Computed values

| crystal | symmetry | case | method | result |
|---|---|---|---|---|
| YNiIr | Imma | - | r2SCAN | ΔE_f -0.67 eV/atom |
| SnNiSc6Te | No. 174 | - | PBE | ΔE_f -0.60 eV/atom |
| Pd2Ti2Mg | No. 139 | - | r2SCAN | K_0 128 GPa |
| AlBS3 | P-1 | - | HSEsol | calculated energy gap 3.22 eV |
| ScFeCs2O4 | No. 7 | - | r2SCAN+U | density 4.45 g cm⁻³; signed distance to the hull of all other phases (positive above) 21 meV per atom |
| Mg3BrCl5 | P63cm | - | r2SCAN+rVV10 | ΔE_f -2.14 eV/atom |
| Sc3Ni2CuGa3 | P-62m | no spin | r2SCAN | K_0 116 GPa |
| Cr5Li13O18 | No. 8 | - | r2SCAN+U+rVV10 | density 2.86 g cm⁻³; signed distance to the hull of all other phases (positive above) 32 meV per atom |
| Sr3CeS7 | Imm2 | - | r2SCAN+rVV10 | V/N 25.0 Å³/atom |
| HgHfB2O6 | No. 1 | - | r2SCANh | net magnetization 0.00 μ_B/atom |
| KCr5Te8 | C2/m | - | PBE | net magnetization 0.21 μ_B/atom |
| FeIrSeCl5 | P-1 | - | r2SCAN+U+rVV10 | density 4.41 g cm⁻³; signed distance to the hull of all other phases (positive above) 53 meV per atom |